Computed values

V4Cr3Rh (P4/mmm) by r2SCAN meta-GGA => perceptual lightness L* 80, CIELAB a* 1, b* -4, colour coordinate C* (CIELAB) 4
Zr8C3N4 (C2/m) by r2SCAN meta-GGA => number of electrons in occupied 4d states per Zr atom 2.6, centroid of the occupied Zr 4d PDOS (E_F = 0) -3.57 eV, number of electrons in occupied 2p states per C atom 3.3, centroid of the occupied C 2p PDOS (E_F = 0) -3.40 eV, number of electrons in occupied 2p states per N atom 4.1, centroid of the occupied N 2p PDOS (E_F = 0) -5.01 eV
SrLa6Te8 (Fm-3m) by r²SCAN+rVV10 => V_zz at the Sr nucleus 0.00 ×10²¹ V/m², V_zz at the La nucleus -1.05 ×10²¹ V/m², EFG asymmetry parameter η at the La site 0.67, magnitude of C_Q(La) 5.25 MHz, position of the highest-frequency peak in the lanthanum NQR spectrum 1.07 MHz
Sc6InP2Se3 (C2/m) by r2SCAN meta-GGA => volume 20.7 Å³ per atom
EuHg5 (Cmmm) by r2SCAN meta-GGA => ⟨q_Bader⟩(Eu) 1.36 e, ⟨q_Bader⟩(Hg) -0.27 e
C8H10Br2 (C2/c) by HSE06 hybrid DFT => calculated E_g 5.14 eV
BaV(SO4)2 (R-3) by r²SCAN+U => calculated volume deformation potential of the minimum direct band gap -0.45 eV, logarithmic derivative of the magnetic moment with respect to volume 0.00, K 57.7 GPa
Yb2(C2O4)(HPO3)2·4H2O (P-1) by r2SCAN meta-GGA => absolute difference between majority- and minority-spin VBM energies 0.16 eV, opposite-spin conduction band edge above the CBM 3.22 eV
Sr2ScBi2 (Ibam) by r²SCAN+rVV10 => ⟨q_Bader⟩(Sr) 1.38 e, ⟨q_Bader⟩(Sc) 1.21 e, ⟨q_Bader⟩(Bi) -1.98 e
Ba2FeO3F (P4/nmm) by HSE06 hybrid DFT => max. abs. magnetic moment per Fe atom (within atomic spheres) 3.83 μB, max. abs. magnetic moment per O atom (within atomic spheres) 0.20 μB
NaTlWF6 (P-31c) by r²SCAN+U => energy above the convex hull 31 meV/atom, mass density 5.21 g cm⁻³
SrSeF6 (R-3m) by r2SCAN meta-GGA => CBM effective mass 2.20 m₀
Mg3Ni9GeC2 (P-3m1) by r2SCAN meta-GGA => C_abs/V of a small sphere in water (400–700 nm) 24 μm²/μm³, C_abs/V of a small sphere in water (700–1350 nm) 5.1 μm²/μm³
CoNiPt6 (P4/mmm) by r2SCAN meta-GGA => unscreened Drude plasma energy 5.98 eV, lowest principal unscreened plasma frequency 5.78 eV, −Re(ε)/Im(ε) at a wavelength of 633 nm 0.60, solar energy absorption of an opaque layer 25 %, visible light transmittance of a 10 nm film 15 %, width of the hyperbolic region 0.00 eV
ScNiPdPt (Pmmm) by r2SCAN meta-GGA (remark: metallic, and in good metals electrons carry most of the heat) => ratio of bulk to shear moduli (K/G) 2.21, longitudinal sound velocity v_L 4.98 km s⁻¹, shear wave velocity 2.65 km s⁻¹, mean acoustic wave velocity 2.96 km s⁻¹, Debye temperature θ_D 359 K, lower limit of lattice thermal conductivity 0.95 W/m·K
TaCuSn2 (P4/nmm), 119Sn Mössbauer parameters by r2SCAN meta-GGA => average isomer shift relative to CaSnO3 or SnO2 1.67 mm/s
C18H13Br (P-1) by HSE06 hybrid DFT => calculated E_g 4.12 eV
titanite-type CaAlSiO4F by r2SCAN meta-GGA => m_h at 12° to the (100) plane normal 2.1 m₀, hole effective mass along the b axis 5.6 m₀, hole band mass in a direction inclined at 12° to [001] 7.6 m₀
SrBi2O(BO3)2 (P6_3/m) by r²SCAN+rVV10 => electron effective mass in the ab plane 2.6 m₀, m_e* along c 2.1 m₀
HfTiW (Imma) by r2SCAN meta-GGA => intraband plasma frequency 3.30 eV, v_F,rms 2.22 ×10⁵ m/s, λ × ρ_0 10.9 ×10⁻¹⁶ Ω m², smallest intraband plasma frequency 2.96 eV, maximum plasma frequency 3.86 eV, ρ_0λ along the best axis 8.21 ×10⁻¹⁶ Ω m²
MgCu4Ge (F-43m) by r2SCAN meta-GGA => unscreened Drude plasma energy 3.83 eV, energy of the lowest plasmon mode 14.24 eV, threshold photon energy ħω_ib for interband absorption 0.56 eV, −Re(ε)/Im(ε) at a wavelength of 633 nm 0.81, solar energy absorption of an opaque layer 30 %, visible light transmittance of a 10 nm film 21 %
LiBiO2 (Ibam) by r²SCAN + SOC => r²SCAN energy gap with spin-orbit interaction 2.43 eV
WCrIr6 (P4/mmm) by r2SCAN meta-GGA => W 5d PDOS at E_F (states/eV/W atom) 0.35, Cr 3d PDOS at E_F (states/eV/Cr atom) 0.93, Ir 5d PDOS at E_F (states/eV/Ir atom) 0.46
Y3NbCo8 (R3m) by r2SCAN meta-GGA => formation energy from the elements -0.02 eV per atom